First-principles data

[HSE06, on the structure from r2SCAN, of the electrons alone, at long wavelengths] eringaite (calcium scandium silicate): refractive index from the HSE06 hybrid functional = 1.782, birefringence at the HSE06 level = 0.000
[HSE06, on the structure from r2SCAN, of the electrons alone, at long wavelengths] Sr(N₃)₂ (strontium azide) in R3̄m: refractive index from the HSE06 hybrid functional = 1.645, birefringence at the HSE06 level = 0.526
[HSE06, on the structure from r2SCAN+rVV10, of the electrons alone, at long wavelengths] HgCdSiTe₄ in I4̄: refractive index from the HSE06 hybrid functional = 2.844, birefringence at the HSE06 level = 0.017
[HSE06, on the structure from r2SCAN+rVV10, of the electrons alone, at long wavelengths] Rb₂SiF₆ (rubidium hexafluorosilicate) in Fm3̄m: refractive index from the HSE06 hybrid functional = 1.376, birefringence at the HSE06 level = 0.000; vs experimental value: refractive index = 1.3534 (at 589 nm)
[HSE06, on the structure from r2SCAN+rVV10, of the electrons alone, at long wavelengths] SnP2O7 in R-3: refractive index from the HSE06 hybrid functional = 1.589, birefringence at the HSE06 level = 0.002
[HSE06, on the structure from r2SCAN, of the electrons alone, at long wavelengths] ThZr(CN₂)N₂ in R3m: refractive index from the HSE06 hybrid functional = 2.310, birefringence at the HSE06 level = 0.300
[HSE06, on the structure from r2SCAN, of the electrons alone, at long wavelengths] CsAlO₂ (cesium aluminate) in Fd3̄m: refractive index from the HSE06 hybrid functional = 1.733, birefringence at the HSE06 level = 0.000